Simulation summary

According to revPBE0, the Si_N defect (site 1 of 3) in As3 Ga5 In1 N3 (P3m1) (1-in-12 replacement) has a computed gap between filled and empty levels of 0.000 eV.

At the HSE06 level, a neutral Br vacancy in TlGeSbBr6 (P312) (27-atom cell) shows a computed gap between filled and empty levels of 1.338 eV, a net spin moment of the cell of 1 μB and a largest spin moment on one atom of 0.523 μB.

At the PBEsol level, the neutral V_Si defect (next to 3 Ge and 1 Sn) in Ge9 Si3 Sn4 (P1) (32-site supercell) shows a computed gap between filled and empty levels of 0.000 eV.

At the HSE06 level, the neutral V_Mg defect (site 2 of 2) in Mg1 O2 Zn1 (P4̄2₁m) (32-site supercell) shows a computed gap between filled and empty levels of 1.668 eV, a net spin moment of the cell of 2 μB and a largest spin moment on one atom of 0.473 μB.

At the HSE06 level, Sr substituting for Ca in CaPdF4 (I4/mcm) (1 in 4) shows a computed gap between filled and empty levels of 3.432 eV.

According to PBEsol, N8 Pb1 Y7 (Fmmm) (small pair separation) has a computed gap between filled and empty levels of 0.000 eV.

At the PBEsol level, the Si_S defect (site 4 of 5) in zinc(II) sulfide (Cm) (1-in-20 replacement) shows a computed gap between filled and empty levels of 0.000 eV.

According to HSE06, the F_O defect (next to 3 Na, 2 Ni and 1 Pb) in Na2 Ni1 O4 Pb1 (P2/m) (25% F substitution) has a computed gap between filled and empty levels of 0.525 eV, a net spin moment of the cell of 1 μB and a largest spin moment on one atom of 0.375 μB.

According to HSE06, a neutral Sn vacancy (site 2 of 2) in SnGe2Si2 (Imm2) (30-atom cell) has a computed gap between filled and empty levels of 0.000 eV.

At the PBEsol level, the In_Al defect in double perovskite strontium aluminum tantalate (1-in-4 replacement) shows a computed gap between filled and empty levels of 3.739 eV.

According to PBEsol, the Te_Se defect (next to 3 Cd and 1 Hg) in Cd2 Hg2 S1 Se3 (R3m) (1-in-12 replacement) has a computed gap between filled and empty levels of 0.000 eV.

According to HSE06, the neutral Ge_Se defect in Ge5 S2 Se1 Te2 (P1) (50-site supercell) has a computed gap between filled and empty levels of 0.000 eV.

According to r2SCAN, In8Al15GeAs20Sb4 (P3m1) (remark: doubtful: the moment doesn't fit the electron count, so bands are partly filled on this k-mesh) has a computed gap between filled and empty levels of 0.000 eV.

At the LDA level, Pb4 Se3 Te1 (Cmmm) shows a computed gap between filled and empty levels of 0.159 eV.

At the AM05 level, the Se_N defect in chalcopyrite zinc tin nitride (1-in-16 replacement) shows a computed gap between filled and empty levels of 0.000 eV.

According to r2SCAN, Al5 As6 In2 Sb1 (R3m) has a computed gap between filled and empty levels of 0.160 eV.

According to SOGGA11, the Sb_Sn defect (site 2 of 2) in Au1 K3 Sn4 (Pmmn) (1-in-16 replacement) has a computed gap between filled and empty levels of 0.000 eV.

According to r2SCAN, the neutral V_Pd defect (site 1 of 5) in Pd12 Pt1 Sn3 (P4/mmm) (32-site supercell) has a computed gap between filled and empty levels of 0.000 eV.

According to DD-RSH-CAM, Pd substituting for Ge in GeBi2Te4 (R-3m) (1 in 4) has a computed gap between filled and empty levels of 0.273 eV, a net spin moment of the cell of 2 μB and a largest spin moment on one atom of 0.723 μB.

At the PBE0 level, the Au_Cu defect in B2 Cu1 O5 Ra1 (C2) (1-in-6 replacement) shows a computed gap between filled and empty levels of 3.084 eV, a net spin moment of the cell of 6 μB and a largest spin moment on one atom of 0.759 μB.

According to AM05, the neutral V_In defect (site 3 of 3) in Al1 In6 Sb7 (I4̄m2) (28-site supercell) has a computed gap between filled and empty levels of 0.000 eV.

At the HSE06 level, the Si_Te defect in Cu2 Ge1 Te4 Zn1 (I4̄) (1-in-16 replacement) shows a computed gap between filled and empty levels of 0.000 eV.

According to HSE06, the S_Sb defect (site 5 of 5) in As3 Ga7 In1 Sb5 (Pm) (1-in-10 replacement) has a computed gap between filled and empty levels of 0.000 eV.

At the r2SCAN+D3(BJ) level, Te substituting for Se (site 3 of 3) in TiSe3 (P21/m) (1 in 24) shows a computed gap between filled and empty levels of 0.058 eV.

At the DD-r2SCANH level, the N_O defect (site 2 of 4) in Ca1 O8 Sr1 U2 (P2/m) (1-in-16 replacement) shows a computed gap between filled and empty levels of 2.268 eV, a net spin moment of the cell of 1 μB and a largest spin moment on one atom of 0.740 μB.

At the v2-sregTM level, the Hg_In defect in indium(III) nitride (F4̄3m) (1-in-16 replacement) shows a computed gap between filled and empty levels of 0.000 eV.

At the PBEsol level, the neutral V_P defect (site 3 of 3) in In7 N1 P6 (Imm2) (28-site supercell) shows a computed gap between filled and empty levels of 0.000 eV.

According to HSE06, the Ca_Lu defect in Fr1 Lu1 S2 (P6₃/mmc) (1-in-8 replacement) has a computed gap between filled and empty levels of 0.000 eV.

At the LDA level, Sn substituting for As (site 2 of 4) in Ga8As5Sb3 (P-4) (1 in 10) shows a computed gap between filled and empty levels of 0.000 eV.

At the MS0 level, the neutral Ga_In defect in As2 Ga1 In1 (P4̄m2) (32-site supercell) shows a computed gap between filled and empty levels of 0.137 eV.

According to CAM-B3LYP, ferrous dititanate (P1̄) has a computed gap between filled and empty levels of 4.865 eV and a largest spin moment on one atom of 3.572 μB.

At the PBE0 level, Ag4 F13 Ga2 Mg2 O1 (P1) (small pair separation) shows a computed gap between filled and empty levels of 1.976 eV, a net spin moment of the cell of 2 μB and a largest spin moment on one atom of 0.598 μB.